{"formula": "monoclinic CrP2O7", "sg": "P21", "xc": "r²SCAN+U shifted to the HSE06 gap", "refractive index at 8° from [001] at a wavelength of 589 nm": 2.32, "refractive index n_b at 589 nm": 2.51, "refractive index at 589 nm nearly normal to the bc plane": 3.38}
{"formula": "orthorhombic Ba3Ca(CN2)N2", "sg": "Pnma", "xc": "r²SCAN shifted to the HSE06 gap", "real part of the refractive index for E ∥ a at 589 nm": 2.54, "refractive index n_b at 589 nm": 2.40, "refractive index at 589 nm for light polarized along c": 2.41}
{"formula": "rhombohedral Na2TeI6", "sg": "R-3", "xc": "r²SCAN+rVV10 shifted to the HSE06 gap", "RI at 589 nm (polarization ⊥ c)": 3.02, "refractive index at 589 nm for light polarized along c": 3.10}
{"formula": "monoclinic NaFe(PO4)F", "sg": "C2/c", "xc": "r²SCAN+U shifted to the HSE06 gap", "refractive index at 8° from [001] at a wavelength of 589 nm": 1.70, "refractive index n_b at 589 nm": 1.80, "refractive index at 589 nm nearly normal to the bc plane": 1.82}